Simulation summary

compound; space group; method; ΔH_f [eV atom⁻¹]; measured
InNi4Ce; F-43m; r²SCAN; -0.34; -
scheelite-type NaTcO4; I41/a; GGA-PBE; -1.68; -
Ca2Pt2Zn; Cmmm; r²SCAN; -0.81; -
CuLiB2Se4; I-4; r2SCANh; -0.45; -
SbSCl9; C2/m; r2SCAN+D4; -0.67; -
KAlICl3; P212121; r²SCAN; -1.80; -
Rh2Ta; Pnma; r²SCAN; -0.62; -
CaRaI4; P2/c; HSEsol; -1.86; -
Zn6Ir5; R-3m; r²SCAN; -0.20; -
Lu2LaO4I; Cmcm; GGA-PBE; -3.15; -
Tc2V3F15; R32; r2SCAN+U; -2.79; -
CaSi3; I4/mmm; r²SCAN; -0.16; -
Cu7O8; Immm; r²SCAN; -0.66; -
VEuCa2O6; R-3; r²SCAN; -2.96; -
vanadium dioxide; P6122; r2SCAN+U; -2.33; VO2 (distorted TiO2 type, P21/c): formation enthalpy = -718 kJ/mol, or -2.48 eV/atom
Fe2Ce5B6; R-3m; GGA-PBE; -0.45; -
HfTaV3W; P63mc; r²SCAN; -0.11; -
RhSc5Ge3; P63/mcm; GGA-PBE; -0.78; -
Co3Y; Cmcm; r²SCAN; 0.06; -
ThIrI; P4/nmm; r²SCAN; -1.11; -
ZrOsH3; Cmcm; r²SCAN; -0.38; -
Al2CaBaO5; P4/mmm; GGA-PBE; -2.86; -
orthorhombic strontium zirconate; Pnma; r²SCAN; -3.59; formation enthalpy = -1767.3 kJ/mol (298 K)
KMnO2; C2/m; r2SCAN+U+rVV10; -1.96; -